Calculated properties

| compound | case | functional | remark | transition level above valence band of Ge (+1/0) [eV] |
|---|---|---|---|---|
| a Ge dangling bond (backed by three Ge) near the interface of GeO2 on Ge(110) | 0.9 Å into the Ge from interface 1 | HISS | one site in one model; one charge is only metastable; the same calculation in HSE06 failed its lab check on Si and SiC | -0.15 |